DFT results

I$_2$La$_2$P (P$\bar{3}$m1) / r2SCAN+rVV10 / theoretical band-gap energy: 0.0 eV